Calculated properties

Crystal  Symmetry  System  Method  Result
LiMgCl2Br  P2_1/m, no. 11  -  r²SCAN+rVV10  volume 21.8 Å^3/atom
BaAg2SnSe2STe  P1  -  DFT-r2SCAN  calculated band gap Eg 0.55 eV
Ag2ZnSnS2Te2  Fmm2, no. 42  neutral silver-site vacancy (V_Ag), 32-atom supercell, referenced to the pure elements  PET-OMat-S (machine-learned potential)  formation energy 0.15 eV
HgZn2Te3  P3m1, no. 156  -  PET-OMat-S (machine-learned potential)  elastic constant C44 16.35 GPa; ν_VRH 0.299; longitudinal acoustic velocity (polycrystalline average) 3.177 km s⁻¹; polycrystalline shear wave velocity 1.702 km s⁻¹; Debye characteristic temperature from elastic data 178.4 K